DFT results

- K2TiRuC6 (Fm-3m): SevenNet-0 (machine-learned potential) isotropic shear modulus μ (Hill approximation) 40.30 GPa, polycrystalline Young's modulus (Hill) 109.3 GPa, second-order elastic constant C11 217.3 GPa, second-order elastic constant C12 80.23 GPa, second-order elastic constant C44 27.83 GPa, Poisson's ratio (Hill) 0.355
- FeCoNi3 (Cm): GGA-PBEsol computed VBM–CBM gap 0.00 eV
- CdYZn4 (P6/mmm): MACE-MPA-0 (machine-learned potential) second-order elastic constant C44 18.04 GPa, Poisson's ratio (Hill) 0.304, vL (polycrystal) 3.903 km/s, transverse elastic wave velocity in the polycrystal 2.069 km/s, θD from the mean sound velocity 259.3 K
- Mg3Rh2Au (Cmmm): r2SCAN meta-GGA near-Fermi-level density of states (DOS, window half-width ≈ 0.2 eV) 0.233 states/eV per atom, free-carrier plasma energy averaged over all directions 5.015 eV, product of resistivity and electron mean free path, averaged over directions 17.01 10⁻¹⁶ Ω m²
- HfSnO4 (I-4m2): DFT-LDA (remark: doubtful: it includes the strain energy of another functional's geometry) enthalpy of formation -2.87 eV/atom
- Rb2Ga2SiGe (P-6m2), (0001)-plane biaxial strain: +3%, cell clamped out of plane: DFT-LDA (remark: without LO-TO splitting) highest-frequency Γ mode without LO–TO splitting 311 cm^-1
- KRb3Sr4Bi4 (I4mm), biaxially strained by +1.2% in the (001) plane: MN15 computed direct band gap 1.989 eV
- AgTlSnCl6 (P312): r2SCAN meta-GGA enthalpy of formation -1.07 eV/atom